DFT results

Crystal & Symmetry & System & Functional & Remark & ²⁷Al isotropic hyperfine coupling constant [MHz] & b(²⁷Al) = (A∥ − A_iso)/2 [MHz] \\
\hline
w-AlN & - & (C_N–O_N) defect complex, charge -1, spin 1/2, about Cs symmetry, nucleus: Al with 4 N at 1.89 to 1.93 Å, 2.94 Å from the atom with the most spin & HSE06 & this charge is never the stable one; the isotropic part lacks core polarization & -9.86 & 3.16 \\
alpha-Al₂O₃ & No. 167 & (Ca_Al–Ge_Al) defect complex, charge -1, spin 1/2, about C3 symmetry, nucleus: Al with 6 O at 1.85 to 2.00 Å, 3.54 Å from the atom with the most spin, mean of 3 alike & HSE06 & this charge is never the stable one; the isotropic part lacks core polarization & 3.71 & 0.71 \\